Simulation summary

Q: What does DFT-PBEsol give for the neutral O vacancy (next to 2 Ce and 2 Th) in orthorhombic CeTh2O6 (space group #71) (36-atom cell)?
A: The mean outward shift of the defect site's first shell of neighbours is 0.143 Å and the largest shift of a host atom is 0.201 Å.

Task: estimate the DFT-PBEsol result for the neutral O vacancy (site 1 of 4) in monoclinic BST 50/50 (space group #6) (30-atom cell).
Answer: mean outward shift of the defect site's first shell of neighbours 0.138 Å and largest shift of a host atom 0.179 Å

Q: What does DFT-PBEsol give for the neutral S vacancy (next to 4 Zn) in trigonal Zn2MgS3 (space group #156) (24-atom cell)?
A: The mean outward shift of the defect site's first shell of neighbours is -0.196 Å and the largest shift of a host atom is 0.620 Å.

Task: estimate the DFT-PBEsol result for neutral antisite Se on the In sublattice (next to 1 In and 3 S) in orthorhombic In2SeS (space group #31) (32-atom cell).
Answer: mean outward shift of the defect site's first shell of neighbours 0.097 Å and largest shift of a host atom 0.471 Å

Task: estimate the DFT-PBEsol result for the neutral N vacancy in AlZr2N MAX phase (32-atom cell).
Answer: mean outward shift of the defect site's first shell of neighbours 0.057 Å and largest shift of a host atom 0.059 Å

Task: estimate the DFT-PBE result for the neutral O vacancy (site 2 of 8) in monoclinic ZnMgO2 (space group #8) (32-atom cell).
Answer: mean outward shift of the defect site's first shell of neighbours -0.070 Å and largest shift of a host atom 0.293 Å

Q: What does DFT-PBE give for the neutral Mg vacancy in rhombohedral MgGeTi2O6 (space group #146) (40-atom cell)?
A: The mean outward shift of the defect site's first shell of neighbours is 0.072 Å and the largest shift of a host atom is 0.446 Å.

Q: What does DFT-PBEsol give for the neutral N vacancy in anti-ReO3 tricopper nitride (32-atom cell)?
A: The mean outward shift of the defect site's first shell of neighbours is -0.107 Å and the largest shift of a host atom is 0.107 Å.

Q: What does DFT-PBE give for neutral antisite Hf on the Ga sublattice in tetragonal Ga2AgHf (space group #123) (32-atom cell)?
A: The mean outward shift of the defect site's first shell of neighbours is 0.027 Å and the largest shift of a host atom is 0.123 Å.

Task: estimate the DFT-PBE result for the neutral P vacancy in cubic Ca3PCl3 (28-atom cell).
Answer: mean outward shift of the defect site's first shell of neighbours 0.055 Å and largest shift of a host atom 0.055 Å

Task: estimate the PBE+D3(BJ) result for the neutral Te vacancy (next to 3 W) in trigonal WMoS2Te2 (space group #156) (24-atom cell).
Answer: mean outward shift of the defect site's first shell of neighbours -0.098 Å and largest shift of a host atom 0.123 Å

Task: estimate the DFT (LDA) result for a neutral C-on-Si antisite (next to 4 Ge) in Ge5Si2C (space group P3m1) (under -0.5% of biaxial strain in the (0001) plane (on the ordered crystal's own axes), 32-atom cell).
Answer: mean outward shift of the defect site's first shell of neighbours -0.266 Å and largest shift of a host atom 0.356 Å

Q: What does DFT-PBEsol give for neutral antisite Si on the C sublattice (site 1 of 3) in 6H-carborundum (48-atom cell)?
A: The mean outward shift of the defect site's first shell of neighbours is 0.233 Å and the largest shift of a host atom is 0.312 Å.

Q: What does DFT-PBE give for the neutral Ti vacancy in rhombohedral TiZrN2 (space group #166) (28-atom cell)?
A: The mean outward shift of the defect site's first shell of neighbours is 0.111 Å and the largest shift of a host atom is 0.121 Å.

Task: estimate the DFT-r2SCAN result for a neutral P vacancy in zinc-blende BP (space group F-43m) (54-atom cell).
Answer: mean outward shift of the defect site's first shell of neighbours 0.155 Å and largest shift of a host atom 0.155 Å

Task: estimate the DFT-r2SCAN result for a neutral N vacancy (site 2 of 6) in Ga5InN6 (space group P3m1) (48-atom cell).
Answer: mean outward shift of the defect site's first shell of neighbours -0.057 Å and largest shift of a host atom 0.223 Å

Task: estimate the DFT-PBE result for neutral antisite Ni on the Fe sublattice (site 1 of 2) in triclinic NiPdFe2Sb12 (space group #2) (32-atom cell).
Answer: mean outward shift of the defect site's first shell of neighbours 0.044 Å and largest shift of a host atom 0.065 Å

Task: estimate the DFT-PBE result for the neutral Sc vacancy in orthorhombic TaScB4 (space group #47) (under -1.5% of biaxial strain in the (001) plane ({10-10} on the underlying hexagonal axes), 24-atom cell).
Answer: mean outward shift of the defect site's first shell of neighbours -0.018 Å and largest shift of a host atom 0.034 Å

Q: What does DFT-PBEsol give for the neutral Ge vacancy in phenacite-type trigermanium tetranitride (28-atom cell)?
A: The mean outward shift of the defect site's first shell of neighbours is 0.005 Å and the largest shift of a host atom is 0.372 Å.

Q: What does DFT (LDA) give for the neutral W vacancy in orthorhombic WNbO4 (space group #65) (24-atom cell)?
A: The mean outward shift of the defect site's first shell of neighbours is 0.140 Å and the largest shift of a host atom is 0.260 Å.

Q: What does DFT (LDA) give for a neutral La vacancy in LaPdGa3 (space group I-4m2) (25-atom cell)?
A: The mean outward shift of the defect site's first shell of neighbours is -0.017 Å and the largest shift of a host atom is 0.123 Å.

Task: estimate the DFT-r2SCAN result for the neutral Nb vacancy in hexagonal Nb3S4 (space group #176) (28-atom cell).
Answer: mean outward shift of the defect site's first shell of neighbours -0.017 Å and largest shift of a host atom 0.143 Å

Q: What does DFT-PBEsol give for neutral antisite Te on the S sublattice (site 2 of 3) in trigonal Ge6S3Se2Te (space group #156) (36-atom cell)?
A: The mean outward shift of the defect site's first shell of neighbours is 0.153 Å and the largest shift of a host atom is 0.210 Å.

Task: estimate the DFT-PBEsol result for the neutral vacancy in elemental silicon (54-atom cell).
Answer: mean outward shift of the defect site's first shell of neighbours -0.175 Å and largest shift of a host atom 0.175 Å

Q: What does PBE+D3(BJ) give for a neutral Nb-on-W antisite (site 1 of 2) in NbW2MoS8 (space group Pmm2) (24-atom cell)?
A: The mean outward shift of the defect site's first shell of neighbours is 0.033 Å and the largest shift of a host atom is 0.057 Å.

Q: What does DFT-PBEsol give for neutral antisite Sn on the Ge sublattice (next to 2 Si and 2 Sn) in monoclinic SnSi2Ge3 (space group #8) (30-atom cell)?
A: The mean outward shift of the defect site's first shell of neighbours is 0.129 Å and the largest shift of a host atom is 0.130 Å.

Q: What does DFT-r2SCAN give for the neutral Ge vacancy in orthorhombic W2Si3Ge (space group #38) (36-atom cell)?
A: The mean outward shift of the defect site's first shell of neighbours is -0.053 Å and the largest shift of a host atom is 0.196 Å.

Task: estimate the DFT-PBEsol result for the neutral Ti vacancy (site 2 of 2) in orthorhombic Ti2HfGeO8 (space group #47) (36-atom cell).
Answer: mean outward shift of the defect site's first shell of neighbours 0.166 Å and largest shift of a host atom 0.231 Å

Q: What does DFT-PBE give for neutral antisite Ge on the Si sublattice (site 1 of 2) in monoclinic GeSi2N4 (space group #11) (28-atom cell)?
A: The mean outward shift of the defect site's first shell of neighbours is 0.079 Å and the largest shift of a host atom is 0.085 Å.

Q: What does DFT-PBE give for the neutral Sc vacancy (site 2 of 2) in monoclinic Sc4GaYN6 (space group #10) (24-atom cell)?
A: The mean outward shift of the defect site's first shell of neighbours is 0.113 Å and the largest shift of a host atom is 0.311 Å.

Task: estimate the DFT-PBE result for neutral antisite Mg on the Au sublattice in rhombohedral Cu3AuMg2 (space group #166) (under -0.75% of biaxial strain in the (0001) plane ({111} on the underlying cubic axes), 24-atom cell).
Answer: mean outward shift of the defect site's first shell of neighbours 0.021 Å and largest shift of a host atom 0.087 Å

Task: estimate the DFT-PBEsol result for a neutral O vacancy in rutile SnO2 (space group P42/mnm) (24-atom cell).
Answer: mean outward shift of the defect site's first shell of neighbours -0.061 Å and largest shift of a host atom 0.076 Å